DFT results

With PBE, we obtain for RuIr [Pm-3m] (on the lattice of RuAl) a maximum atom-resolved spin moment of 0.351 μB.
Calculations on Mn3FeF8 [P2/m, no. 10] with PBEsol yield a maximum atom-resolved spin moment of 4.106 μB.
With rev-vdW-DF2, we obtain for CdCl2-type CoCl2 ((0001) biaxial strain, ε∥ = -2.25%, ε⊥ = 0) a maximum atom-resolved spin moment of 2.466 μB, an E_strained − E_unstrained of 7.444 meV per atom and an average in-plane stress (tensile positive) of -2.392 GPa. In experiments on unstrained CoCl2 (rhombohedral, R-3m), the ordered moment is 3.1 μB (for Co, neutron diffraction).
With r2SCAN, we obtain for KLiMnO3 [Cmcm, no. 63] a maximum atom-resolved spin moment of 2.690 μB.